r2SCAN run on orthorhombic yttrium indium nitride Y2InN [Cmcm] finished: electronic density of states at the Fermi level N(EF) = 0.31 per eV per atom
r²SCAN+U run on monoclinic Pu4PI5 [C2/m] finished: electronic density of states at the Fermi level N(EF) = 0.87 per eV per atom
r2SCAN run on tetragonal YbAuGaAl2 intermetallic [I4mm] finished: electronic density of states at the Fermi level N(EF) = 0.50 per eV per atom
r2SCAN run on hexagonal MgAuGa intermetallic [P-62m] finished: electronic density of states at the Fermi level N(EF) = 0.27 per eV per atom
r2SCAN run on tetragonal hafnium tantalum antimonide HfTaSb [I4/mmm] finished: electronic density of states at the Fermi level N(EF) = 0.40 per eV per atom
r2SCAN run on YZrAg [Cmcm] finished: electronic density of states at the Fermi level N(EF) = 0.77 per eV per atom
r2SCAN run on La3Ga3Al [C2/m] finished: electronic density of states at the Fermi level N(EF) = 0.57 per eV per atom
r2SCAN run on orthorhombic rhodium silicide Rh3Si [Pnma] finished: electronic density of states at the Fermi level N(EF) = 0.53 per eV per atom
r2SCAN run on monoclinic scandium platinum sulfide Sc6Pt2S [P21/c] finished: electronic density of states at the Fermi level N(EF) = 0.85 per eV per atom
r2SCAN run on trigonal lithium cerium uranium nitride Li6CeU2N6 [P-3] finished: electronic density of states at the Fermi level N(EF) = 0.34 per eV per atom
r2SCAN run on tetragonal Ti5IrZn4 intermetallic [P4/mmm] finished: electronic density of states at the Fermi level N(EF) = 0.57 per eV per atom
r2SCAN run on Ca3Au14Bi [P3m1] finished: electronic density of states at the Fermi level N(EF) = 0.26 per eV per atom
r2SCAN run on triclinic Ti4Ta2NbMo2 intermetallic [P-1] finished: electronic density of states at the Fermi level N(EF) = 1.15 per eV per atom
r2SCAN run on Ti2VIr [P4/mmm] finished: electronic density of states at the Fermi level N(EF) = 0.68 per eV per atom
r2SCAN run on Ti8Se3 [C2/m] finished: electronic density of states at the Fermi level N(EF) = 0.65 per eV per atom
r2SCAN run on rhombohedral Ca2Cu15Ag2 intermetallic [R-3m] finished: electronic density of states at the Fermi level N(EF) = 0.30 per eV per atom
r2SCAN run on monoclinic Ni3Bi4 intermetallic [C2/m] finished: electronic density of states at the Fermi level N(EF) = 0.56 per eV per atom
r2SCAN run on orthorhombic europium manganese hydride EuMnH5 [Pnma] finished: electronic density of states at the Fermi level N(EF) = 0.14 per eV per atom
r²SCAN+rVV10 run on monoclinic lanthanum gold sulfide La5AuS4 [C2/m] finished: electronic density of states at the Fermi level N(EF) = 0.71 per eV per atom
r2SCAN run on hexagonal magnesium ruthenium platinum germanide Mg4RuPtGe2 [P-6m2] finished: electronic density of states at the Fermi level N(EF) = 0.21 per eV per atom
r2SCAN run on triclinic MgZn4Ga2 intermetallic [P-1] finished: electronic density of states at the Fermi level N(EF) = 0.24 per eV per atom
r2SCAN run on hexagonal Sc3Ir2CuAl3 intermetallic [P-62m] finished: electronic density of states at the Fermi level N(EF) = 0.66 per eV per atom
r2SCAN run on HfTiC [P3m1] finished: electronic density of states at the Fermi level N(EF) = 0.58 per eV per atom
r2SCAN run on Ti6MoAl5 [Cmmm] finished: electronic density of states at the Fermi level N(EF) = 0.79 per eV per atom